r²SCAN run on Al4P3As in Pm finished: calculated widest gap in the density of states around EF = 2.091 eV, calculated HOMO-LUMO gap = 2.091 eV